Calculated properties

Task: estimate the PET-OMAD-S (machine-learned potential) result for NaBiS2 (space group Cm).
Answer: shear modulus (Hill average) 19.01 GPa, Young's modulus (Hill average) 48.31 GPa, highest zone-centre vibration of the computed cell 275.4 cm⁻¹, energy relative to the R3m order with 40% unlike pairs 72.16 meV/atom, Poisson's ratio (Hill average) 0.271 and longitudinal speed of sound in a polycrystal 3.404 km/s

Task: estimate the PET-OMat-S (machine-learned potential) result for InFe6Ge (space group P4/mmm).
Answer: shear modulus (Hill average) 54.43 GPa, Young's modulus (Hill average) 142.7 GPa, elastic constant C11 157.7 GPa, elastic constant C12 107.8 GPa, elastic constant C13 111.1 GPa and elastic constant C33 155.6 GPa

Q: What does DFT-r2SCAN give for indium antimonate (space group Cmcm)?
A: The shear modulus (Hill average) is 27.82 GPa, the Young's modulus (Hill average) is 72.91 GPa, the Poisson's ratio (Hill average) is 0.310, the longitudinal speed of sound in a polycrystal is 4.197 km/s and the transverse speed of sound in a polycrystal is 2.201 km/s.

Task: estimate the PET-OMat-S (machine-learned potential) result for Co2CuAl (space group P4/mmm).
Answer: shear modulus (Hill average) 73.32 GPa, Young's modulus (Hill average) 192.4 GPa, elastic constant C11 323.5 GPa, elastic constant C12 41.44 GPa, elastic constant C13 154.8 GPa and elastic constant C33 189.8 GPa

Task: estimate the DFT-PBEsol result for indium orthotantalate (space group Cmcm).
Answer: shear modulus (Hill average) 35.03 GPa, Young's modulus (Hill average) 90.27 GPa, Poisson's ratio (Hill average) 0.289, longitudinal speed of sound in a polycrystal 4.184 km/s and transverse speed of sound in a polycrystal 2.280 km/s

Task: estimate the SevenNet-l3i5 (machine-learned potential) result for Ru7ScZr (space group Cm).
Answer: shear modulus (Hill average) 34.19 GPa, Young's modulus (Hill average) 96.80 GPa, Poisson's ratio (Hill average) 0.415, longitudinal speed of sound in a polycrystal 4.931 km/s, transverse speed of sound in a polycrystal 1.874 km/s and elastic Debye temperature 251.3 K

Task: estimate the SevenNet-0 (machine-learned potential) result for BiHfMg2O6 (space group R3).
Answer: shear modulus (Hill average) 62.44 GPa, Young's modulus (Hill average) 160.7 GPa, elastic constant C11 224.8 GPa, elastic constant C12 99.73 GPa, elastic constant C13 78.97 GPa and elastic constant C33 177.8 GPa

Q: What does PET-OMat-S (machine-learned potential) give for FeRu6Sb (space group P4/mmm)?
A: The shear modulus (Hill average) is 99.18 GPa, the Young's modulus (Hill average) is 256.8 GPa, the elastic constant C11 is 316.1 GPa, the elastic constant C12 is 154.6 GPa, the elastic constant C13 is 158.9 GPa and the elastic constant C33 is 298.7 GPa.

Task: estimate the MEAM (force field) result for Ni4Pt7 (space group P-1).
Answer: shear modulus (Hill average) 68.85 GPa, Young's modulus (Hill average) 189.1 GPa, Poisson's ratio (Hill average) 0.373, longitudinal speed of sound in a polycrystal 4.384 km/s, transverse speed of sound in a polycrystal 1.973 km/s and elastic Debye temperature 277.1 K

Task: estimate the PET-OMat-S (machine-learned potential) result for KOsO3 (space group Pm-3m).
Answer: shear modulus (Hill average) 94.51 GPa, Young's modulus (Hill average) 241.7 GPa, elastic constant C11 330.9 GPa, elastic constant C12 107.5 GPa, elastic constant C44 84.53 GPa and Poisson's ratio (Hill average) 0.279

Q: What does PET-MAD-S 1.6 (machine-learned potential) give for In4CSeS (space group Imma)?
A: The shear modulus (Hill average) is 20.56 GPa, the Young's modulus (Hill average) is 54.14 GPa, the Poisson's ratio (Hill average) is 0.317, the longitudinal speed of sound in a polycrystal is 3.640 km/s, the transverse speed of sound in a polycrystal is 1.885 km/s and the elastic Debye temperature is 218.2 K.

Q: What does EAM (force field) give for Cu5Ag2Al (space group C2/m)?
A: The shear modulus (Hill average) is 24.94 GPa, the Young's modulus (Hill average) is 69.69 GPa, the Poisson's ratio (Hill average) is 0.397, the longitudinal speed of sound in a polycrystal is 4.221 km/s, the transverse speed of sound in a polycrystal is 1.743 km/s and the elastic Debye temperature is 242.7 K.

Q: What does PET-OMat-S (machine-learned potential) give for Al4CuGdGe2 (space group R-3m)?
A: The shear modulus (Hill average) is 43.27 GPa, the Young's modulus (Hill average) is 108.0 GPa, the elastic constant C11 is 139.9 GPa, the elastic constant C12 is 45.71 GPa, the elastic constant C13 is 40.21 GPa and the elastic constant C33 is 113.7 GPa.

Task: estimate the PET-OMat-S (machine-learned potential) result for Mn2SiGe (space group P21).
Answer: shear modulus (Hill average) 96.58 GPa, Young's modulus (Hill average) 224.1 GPa, Poisson's ratio (Hill average) 0.160, longitudinal speed of sound in a polycrystal 5.855 km/s, transverse speed of sound in a polycrystal 3.724 km/s and elastic Debye temperature 524.5 K

Task: estimate the PET-OMat-S (machine-learned potential) result for Al3Co2Cu (space group I4/mmm).
Answer: shear modulus (Hill average) 73.50 GPa, Young's modulus (Hill average) 189.9 GPa, elastic constant C11 281.4 GPa, elastic constant C12 51.86 GPa, elastic constant C13 125.0 GPa and elastic constant C33 200.6 GPa

Task: estimate the MACE-MPA-0 (machine-learned potential) result for gold.
Answer: shear modulus (Hill average) 19.48 GPa, Young's modulus (Hill average) 55.76 GPa, elastic constant C11 151.0 GPa, elastic constant C12 127.3 GPa, elastic constant C44 27.16 GPa and Poisson's ratio (Hill average) 0.431
As measured, it has a shear modulus of 28.2 GPa (polycrystal), a Young's modulus of 77 GPa (298 K, commercial purity), a C11 of 196 GPa (single crystal), a C12 of 162.98 GPa (single crystal, 296.5 K), a C44 of 40 GPa (single crystal) and a Poisson's ratio of 0.44 (annealed).

Task: estimate the PET-OMat-S (machine-learned potential) result for AlTlAgKS4 (space group I-4).
Answer: shear modulus (Hill average) 8.36 GPa, Young's modulus (Hill average) 23.39 GPa, elastic constant C11 56.57 GPa, elastic constant C12 33.78 GPa, elastic constant C13 34.52 GPa and elastic constant C33 38.54 GPa

Q: What does SevenNet-0 (machine-learned potential) give for CaSiOSe2 (space group P212121)?
A: The shear modulus (Hill average) is 17.91 GPa, the Young's modulus (Hill average) is 44.17 GPa, the Poisson's ratio (Hill average) is 0.233, the longitudinal speed of sound in a polycrystal is 3.806 km/s, the transverse speed of sound in a polycrystal is 2.246 km/s and the elastic Debye temperature is 261.9 K.

Task: estimate the MACE-MPA-0 (machine-learned potential) result for CoLaGeN (space group P4/nmm).
Answer: shear modulus (Hill average) 51.79 GPa, Young's modulus (Hill average) 135.2 GPa, elastic constant C11 158.8 GPa, elastic constant C12 72.48 GPa, elastic constant C13 99.94 GPa and elastic constant C33 202.3 GPa

Task: estimate the MACE-MPA-0 (machine-learned potential) result for SnSc2O (space group P63/mmc).
Answer: shear modulus (Hill average) 53.33 GPa, Young's modulus (Hill average) 134.2 GPa, elastic constant C11 172.4 GPa, elastic constant C12 67.47 GPa, elastic constant C13 55.67 GPa and elastic constant C33 139.2 GPa

Q: What does MACE-MPA-0 (machine-learned potential) give for Ru3Ta (space group I4/mmm)?
A: The shear modulus (Hill average) is 113.8 GPa, the Young's modulus (Hill average) is 298.2 GPa, the elastic constant C11 is 361.1 GPa, the elastic constant C12 is 198.7 GPa, the elastic constant C13 is 212.9 GPa and the elastic constant C33 is 378.8 GPa.

Q: What does PET-OMat-S (machine-learned potential) give for GaIrSrO6 (space group P312)?
A: The shear modulus (Hill average) is 36.65 GPa, the Young's modulus (Hill average) is 96.31 GPa, the elastic constant C11 is 175.9 GPa, the elastic constant C12 is 93.04 GPa, the elastic constant C13 is 49.61 GPa and the elastic constant C33 is 97.10 GPa.

Q: What does MACE-MPA-0 (machine-learned potential) give for Sn2Sc2Ba2O (space group I4/mmm)?
A: The shear modulus (Hill average) is 24.59 GPa, the Young's modulus (Hill average) is 61.40 GPa, the elastic constant C11 is 69.32 GPa, the elastic constant C12 is 42.72 GPa, the elastic constant C13 is 22.50 GPa and the elastic constant C33 is 58.66 GPa.

Task: estimate the SevenNet-0 (machine-learned potential) result for Nb2Hf3C3N2 (space group I4/mmm).
Answer: shear modulus (Hill average) 133.8 GPa, Young's modulus (Hill average) 344.9 GPa, elastic constant C11 449.6 GPa, elastic constant C12 237.9 GPa, elastic constant C13 138.3 GPa and elastic constant C33 526.7 GPa